First-principles data

r²SCAN predicts that As substituting for Si (next to 4 Co and 6 Ni) in CoNi3Si2 [Pmc21] (1 in 8) has a ΔE_sub of 1.17 eV.